| formula | symmetry | system | theory | energy of formation [eV per atom] |
|---|---|---|---|---|
| Pb(SO₃)₂ | Pa3̄ | NM calculation | HSE06 hybrid DFT | -0.9 |
| K4P3 | Cmcm | - | r2SCAN meta-GGA | -0.5 |
| SrTe3O8 | P42/m | - | r2SCAN meta-GGA | -1.5 |
| BaPb₇Zr₄Ti₄O₂₄ | Fmm2 | - | r²SCANh | -2.7 |
| Ag4TeS5 | P-1 | - | r²SCAN+rVV10 | 0.0 |
| Mn₂CoB₂ | P4/mbm | - | r²SCAN+rVV10 | -0.4 |
| SrYF₅ | C2/c | - | r2SCAN meta-GGA | -4.4 |
| Ba2Mg2MnF10 | C2/m | - | r²SCAN+U | -3.8 |